Calculated properties

Within r2SCAN, B19 MoPt is found to have an rms displacement of Mo along the a axis at 298 K of 0.053 Å, an RMS atomic displacement (Mo, b axis, 298 K) of 0.054 Å, a root mean square atomic displacement (Mo, ∥ c, 298 K) of 0.050 Å, an rms displacement of Pt along the a axis at 298 K of 0.053 Å, an RMS atomic displacement (Pt, b axis, 298 K) of 0.050 Å and a root mean square atomic displacement (Pt, ∥ c, 298 K) of 0.054 Å.
P-type transport in C4H5AgN4S2 (P-1) was studied in r2SCAN + spin-orbit coupling (remark: The holes are so heavy that they may hop rather than move in bands, which the calculation assumes), where its thermoelectric power at 300 K and a carrier density of 1e+18 cm⁻³ equals 681 uV/K, its thermoelectric power at 300 K and a carrier density of 1e+19 cm⁻³ equals 483 uV/K, its thermoelectric power at 300 K and a carrier density of 1e+20 cm⁻³ equals 285 uV/K and its thermoelectric power at 300 K and a carrier density of 1e+21 cm⁻³ equals 88 uV/K.